Calculated properties

Within HSE06, a Si dangling bond (backed by three Si, a model of the Pb1 centre) with added F near the interface of Si(001) surface covered with SiO$_{2}$ (d$_{int}$ = 0.7 Å (in Si, from interface #2)) (remark: one site in one model; shallow levels aren't counted; a lower structure may be missing) is found to have a charge state of lowest formation energy over the whole Si band gap of 0.00 e.
a regular Si-Si bond with added 2 H near the interface of Si4O5N2 on Si(001) (d$_{int}$ = 1.0 Å (in Si, from interface #1)) was studied in TASK (remark: one site in one model; shallow levels aren't counted), where its charge state of lowest formation energy over the whole Si band gap equals 0.00 e.
interstitial H near the interfaces of the HfO$_{2}$/SiO$_{2}$ stack on Si(110) (1.7 Å into the amorphous HfO2 from interface 3, the second interface of SiO2 with HfO2, bonded to 1 O at charge +1, bonded to 2 Hf at charge -1) was studied in HSE06 (remark: one site in one model; shallow levels aren't counted), where its charge state of lowest formation energy over the whole Si band gap equals 1 e.
Within r2SCAN, three-coordinate Sb bonded to three Si atoms in place of a dangling-bond Si near the HfO$_{2}$/Si(001) boundary (0.7 Å deep in Si, interface 2, bottom Si(001)/HfO$_{2}$ interface) (remark: one site in one model; shallow levels aren't counted) is found to have a charge state of lowest formation energy over the whole Si band gap of 0.00 e.